CaAl2B2O7 (R-3c) by r2SCAN => electron effective mass m* 0.54 m_e